[r²SCAN] Sc3Mg4S8 in C2/m (remark: metallic, and in good metals electrons carry most of the heat): B/G = 1.48, longitudinal speed of sound = 7.33 km s⁻¹, transverse sound velocity = 4.37 km s⁻¹, average sound speed v_avg = 4.84 km s⁻¹, Θ_D = 542 K, minimum lattice thermal conductivity κ_min = 1.3 W/m·K
[r2SCAN+rVV10] GaBa2SbN in P2_1/m: d_NN(Ga–N) = 1.87 angstrom, d_NN(Ba–N) = 2.63 angstrom, d_NN(Ga–Sb) = 2.68 angstrom
[r²SCAN] Cu3Pd3B in Fd-3m: lightness in the CIE L*a*b* color space = 82, CIELAB red-green coordinate a* = -4, b* = 3, C* (CIELAB color) = 5
[r2SCAN+rVV10] Cu3PTe4 in Pmn21: average Bader charge of Cu = 0.19 e, average Bader charge of P = -0.22 e, average Bader charge of Te = -0.09 e
[r²SCAN] Bi3TlO4I2 in Amm2: m*_h,a = 0.75 m₀, hole mass along the b-axis = 11 m₀, hole mass parallel to the c-axis = 43 m₀
[r²SCAN] In2PtPd3 in Cmmm: unscreened Drude ħω_p = 4.88 eV, minimum unscreened plasma energy over polarizations = 4.13 eV, LSPR quality factor −ε′/ε″ (λ = 633 nm) = 0.32, fraction of incident sunlight absorbed by an opaque specimen = 38 %, fraction of daylight transmitted by a 10-nm-thick film = 26 %, bandwidth of hyperbolic dispersion = 0.00 eV
[r²SCAN] VMoPt14 in P4/mmm: volume = 15.1 Å³/atom
[r²SCAN] Pd3Ag2Se2 in C2/m: volume-normalised absorption cross-section of a small spherical particle in water over 400–700 nm = 21 μm²/μm³, volume-normalised absorption cross-section of a small spherical particle in water over 700–1350 nm = 6.3 μm²/μm³
[r²SCAN] Sn4Ga3AuBa2 in P-4m2: lightness in the CIE L*a*b* color space = 81, CIELAB red-green coordinate a* = 1, b* = 0.00, C* (CIELAB color) = 1
[r²SCAN] AlMn8CrTa2 in Cm: magnitude of the Ta spin magnetic moment with spin-orbit coupling = 0.17 Bohr magnetons, magnitude of the Cr spin magnetic moment with spin-orbit coupling = 3.13 Bohr magnetons
[r2SCAN+rVV10] SnAu2BaSe4 in C222_1: m_e* = 0.49 m₀
[r2SCAN+U] Cr2MnCuO6 in R3: d_NN(Mn–O) = 1.91 angstrom, d_NN(Cr–O) = 1.96 angstrom, d_NN(Cu–O) = 1.99 angstrom
[r2SCAN+rVV10] Au2KRbTe2 in P-3m1: mean atoms-in-molecules (AIM) basin volume for Rb = 27.7 Å³, mean atoms-in-molecules (AIM) basin volume for K = 20.9 Å³, mean atoms-in-molecules (AIM) basin volume for Au = 31.9 Å³, mean atoms-in-molecules (AIM) basin volume for Te = 38.4 Å³
[r2SCAN+rVV10] Cs3PaCl8 in I-42m: volume = 34.6 Å³/atom
[r²SCAN] AgLaCa2F8 in I4/mmm: calculated band-gap energy = 4.00 eV
[r²SCAN] Pd3CaO6 in Cmmm: number of electrons in occupied 4d states per Pd atom = 8.1, occupied Pd 4d band center relative to the valence band maximum = -3.64 eV, number of electrons in occupied 2p states per O atom = 4.9, occupied O 2p band center relative to the valence band maximum = -3.79 eV
[r²SCAN] ZnRhCoY2 in Imm2: mean atoms-in-molecules (AIM) basin volume for Y = 16.0 Å³, mean atoms-in-molecules (AIM) basin volume for Co = 19.9 Å³, mean atoms-in-molecules (AIM) basin volume for Rh = 25.3 Å³, mean atoms-in-molecules (AIM) basin volume for Zn = 18.8 Å³
[r2SCAN+rVV10] NbRb6P4 in P6_3mc: number of electrons in occupied 4p states per Rb atom = 6.0, occupied Rb 4p band centre relative to E_F = -11.77 eV, number of electrons in occupied 4d states per Nb atom = 4.1, number of electrons in occupied 3p states per P atom = 4.3, occupied P 3p band centre relative to E_F = -1.16 eV
[r2SCAN shifted to the HSE06 gap] Ga2Ca3N4 in C2/c: n(0) = 2.31, electronic dielectric constant = 5.34, index of refraction n for 589 nm light = 2.41, long-wavelength birefringence = 0.077, Δn at 589 nm = 0.081, Abbe value = 17
[r²SCAN] Zn2Pd4TiHf in P4/mmm: formation energy = -0.64 eV atom⁻¹
[r²SCAN] Ni2Si (dinickel silicide) in P-62m: G-modulus = 79.3 GPa, tensile modulus = 212 GPa, transverse contraction ratio = 0.34, density = 7.51 g/cm3, B = 206 GPa, elastic anisotropy (universal index) = 1.4; vs experiment: Ni2Si (Pbnm, Pnma): bulk modulus = 147 GPa (third-order Birch-Murnaghan fit to 75 GPa, X-ray diffraction); Ni2Si (Pnma): Young's modulus = 160.88 GPa, density = 7.2 g/cm³ (290 K)
[r²SCAN] Bi4GdO8 in Cm: electric field gradient (EFG) V_zz at gadolinium nuclei = 7.85 ×10²¹ V/m², electric field gradient asymmetry η at the gadolinium nucleus = 0.14, abs(C_Q) for Gd = 241 MHz, highest-frequency Gd NQR line = 121 MHz
[r2SCAN+U] CrPdAgO4 in Imma: number of electrons in occupied 2p states per O atom = 4.9, occupied O 2p band center relative to the valence band maximum = -4.05 eV
[r2SCAN+rVV10] InSbTe3 in P21/m: abs(C_Q) for Sb = 34.8 MHz, highest-frequency Sb NQR line = 9.87 MHz